First-principles data

Task: estimate the PBEsol+D3(BJ) result for AgZn5 [F-43m].
Answer: calculated energy band gap 0.0 eV